{"formula": "MgPb₃S₄", "sg": "R3̄m", "case": "(112̄0)-oriented surface, 6.1 Å thick film", "xc": "r²SCAN", "calculated lowest direct band-gap energy E_dir [eV]": 0.575}
{"formula": "MgSn₄ZnO₆", "sg": "Cm", "case": "atomically thin sheet, number of layers: 1", "xc": "LDA", "calculated lowest direct band-gap energy E_dir [eV]": 2.307}
{"formula": "Ti4NbRu5", "sg": "P4/mmm", "case": "(110) surface, 8.7 Å film", "xc": "r²SCAN", "surface formation energy [J m-2]": 2.63}
{"formula": "MnCoNi6", "sg": "C2/m", "case": "neutral Ni vacancy (next to 1 Co, 3 Mn and 8 Ni), 32-atom cell", "xc": "HSE06", "remark": "doubtful: the cells may be in different spin or electronic states, so their differences needn't come from the stated change", "net spin magnetic moment per cell [μB]": 41.27}
{"formula": "LaScPd₆", "sg": "P4/mmm", "case": "Au-for-Pd substitution (next to 8 Pd and 4 Sc), site fraction 1/24", "xc": "SevenNet-0 (machine-learned potential)", "substitution energy E_sub [eV]": 0.04}
{"formula": "Rh2O3(II)-type Fe₂O₃", "xc": "HSE06", "calculated energy band gap [eV]": 2.22, "experiment": "Fe2O3 (R-3c): band gap 2.3 eV"}
{"formula": "WMo₈", "sg": "I4/mmm", "case": "neutral interstitial O, supercell of 27 atoms", "xc": "PBEsol", "N(E) within ~0.4 eV of E_F [states/eV per atom]": 0.654}
{"formula": "CuC₄N₂H₄Cl₂", "case": "Zn-for-Cu substitution in a sheet, site fraction 1/4", "xc": "HSE06", "a-axis length [Å]": 3.799, "lattice constant b [Å]": 6.892, "height difference Δz between the highest and lowest atoms [Å]": 4.109, "mean dopant-site bond length (CN = 2) [Å]": 2.157, "relative change in area per atom [%]": -0.722}